First-principles data

subsurface sulfur occupying an interstitial position in W(100), 1.2 S atoms/nm², lowest-energy site 2.15–4.3 Å below the surface
functional: rev-vdW-DF2
remark: a host atom moved far off its site
frozen-host frequency of the lowest-lying of the three vibrational modes of the sulfur atom: 318 1/cm
middle of the three vibrational frequencies of S (host atoms fixed): 320 1/cm
largest of the three sulfur vibration frequencies in the rigid-lattice approximation: 464 1/cm